Simulation summary

When Sr₂Zn₂Al in Immm, No. 71 is calculated with MACE-MPA-0 (machine-learned potential) (remark: without LO-TO splitting), the top optical phonon is 230 cm⁻¹.